Formula	Space group	System	Method	Result
rhombohedral silver indium telluride	R3m, No. 160	neutral vacant In site (Va_In), simulation box of 28 atoms	GGA-PBE	mean density of states in a window of roughly ±0.4 eV centred on EF 0.353 states/eV per atom
(010)-oriented monoclinic SnAl₃Y₂Si surface	Cm, No. 8	10.3 Å thick film	PET-OMAD-S (machine-learned potential)	surface energy per unit area 1.12 J/m^2